compound	symmetry	system	method	remark	result
Cu	Fm3̄m, no. 225	(111) cleavage with N occupying interstitial sites on the fracture plane, 4.52 N per nm² or 1 per 4 primitive cells of the plane, neutral cell, cut between atomic planes 2.06 Å apart	r²SCAN	-	rigid decohesion energy at an opening of 2.2 Å 2.711 J m-2; energy per unit area to pull the two halves far apart without relaxation 2.942 J m-2
SiC	P6₃mc, no. 186	brittle cleavage parallel to the (011̄2) crystallographic plane, 4H polytype, a cut that shares one atomic plane's atoms between the two sides, with C outermost on both sides	r²SCAN	may depend on the slab's thickness; this cut was chosen for its relaxed work, and a flat one may break fewer bonds	energy per unit area to pull the two halves far apart without relaxation 9.260 J m-2